[LC-ωPBE-D3(BJ)/SMD//B3LYP-D4] aqueous-phase Si–N bond breaking by H3PO4 in silicon nitride modeled by the Si(NH2)2(OH)-NHSiH3 cluster, +1 explicit H2O, [etchant] = 1 M, associative route (remark: this method missed its lab check; no saddle was found, so a constrained structure stands in for it): relative Gibbs energy of TS4 (Si-N bond breaking, 25 °C, separated reactants set to zero) = -42.2 kJ/mol
[ωB97M-V/SMD//B3LYP-D4] the aqueous cleavage of the Si-N bond of Si(NH2)F2-N(SiH3)2 (a cluster model of silicon nitride) by two HF, 3 further explicit waters, etchant at 1 mol/L, its parts already together, associative path (remark: this method missed its lab check): relative Gibbs energy of TS4 (Si-N bond breaking, 25 °C, separated reactants set to zero) = -74.1 kJ/mol, ΔGPC relative to isolated reactants (T = 25 °C) = -114.8 kJ/mol
[ωB97M-V/C-PCM//B3LYP-D4] aqueous hydrolytic cleavage of the Si-O bond of SiF3-OSi(OH)3 (SiO2 cluster model) with acetic acid assistance, associative pathway, 3 additional explicit waters, etchant concentration 1 mol/L (remark: this method missed its lab check): relative Gibbs energy of TS4 (Si-O bond breaking, 25 °C, separated reactants set to zero) = 44.5 kJ/mol, ΔGPC relative to isolated reactants (T = 25 °C) = 28.9 kJ/mol
[LC-ωPBE-D3(BJ)/SMD//B3LYP-D4] the aqueous cleavage of the Si-N bond of Si(CH3)(NH2)2-NHSiH3 (a cluster model of SiCN) by F⁻ with NH4⁺, 3 further explicit waters, etchant at 1 mol/L, its parts already together, associative path (remark: this method missed its lab check): relative Gibbs energy of TS4 (Si-N bond breaking, 25 °C, separated reactants set to zero) = 39.0 kJ/mol, ΔGPC relative to isolated reactants (T = 25 °C) = -27.2 kJ/mol
[ωB97M-V/SMD//B3LYP-D4] Si-N bond breaking by HF(aq) in SiCN modeled as a SiF3-N(CH3)SiH3 cluster, associative pathway, 3 additional explicit waters, etchant concentration 1 mol/L (remark: this method missed its lab check): ΔG‡ of TS4 measured from the separated reactants at 25 °C (Si–N scission and H transfer) = -6.3 kJ/mol, ΔGPC relative to isolated reactants (T = 25 °C) = -78.2 kJ/mol
[LC-ωPBE-D3(BJ)/SMD//B3LYP-D4] the aqueous cleavage of the Ge-Ge bond of Ge(OH)F2-GeH3 (a cluster model of germanium) by HF2⁻, 3 further explicit waters, etchant at 1 mol/L, associative path (remark: this method missed its lab check): ΔG(isolated reactants → TS4 with 2 H transfers) at 25 °C = 139.1 kJ/mol, ΔGPC relative to isolated reactants (T = 25 °C) = -1.1 kJ/mol